Formula, Space group, Method, Calculated Eg [eV]
Zr5Na4S11, No. 10, GGA-PBEsol, 0.00